{"formula": "YIrGa₅", "sg": "P4/mmm", "xc": "MS2", "V/N [Å³/atom]": 17.8}
{"formula": "ordered InAs₀.₈Sb₀.₂", "sg": "I-4m2", "case": "+2.4% uniaxial strain along [001]", "xc": "GGA-PBEsol", "lowest zone-center optical phonon frequency (negative if imaginary) [cm^-1]": 34.86}
{"formula": "Fe₄Sn₃", "sg": "I4/mmm", "xc": "MS-PBEl", "total magnetic moment per atom [μB per atom]": 1.47}
{"formula": "Ca₂Al₃", "sg": "Fdd2", "xc": "r²SCAN", "N(E) within ~0.2 eV of E_F [states/eV per atom]": 0.458}
{"formula": "MoCo3", "sg": "Pmmn", "xc": "GGA-PBEsol", "total magnetic moment per atom [μB per atom]": 0.31}
{"formula": "Mg₂PbI₆", "sg": "C2/m", "xc": "rVV10", "electron effective mass m* [mₑ]": 0.48}
{"formula": "LaTiPd₂", "sg": "P4/mmm", "xc": "MACE-MPA-0 (machine-learned potential)", "E_f [eV atom⁻¹]": -0.58}
{"formula": "ordered Mg₀.₂₅Zn₀.₇₅Se", "sg": "P-43m", "xc": "HSE", "calculated band gap [eV]": 2.60}